Computed values

LaCa2SbO6 in R-3 by HSE06 hybrid DFT -> calculated band gap 5.64 eV
AuCu2AsS4 in I-42m by HSE06 hybrid DFT -> calculated band gap 0.72 eV
Ag2GeF7 in C2/c by HSE06 hybrid DFT -> calculated band gap 1.44 eV
Ca2SbF in Cmce by HSE06 hybrid DFT -> calculated band gap 1.61 eV
C23H22BrN3O3 in P1 by HSE06 hybrid DFT -> calculated band gap 4.38 eV
LiSbF4 in P213 by HSE06 hybrid DFT -> calculated band gap 6.68 eV
TcAlSi in P4/nmm by HSE06 hybrid DFT -> calculated band gap 1.37 eV
vacancy-ordered double perovskite potassium hexabromopalladate by HSE06 hybrid DFT -> calculated band gap 1.19 eV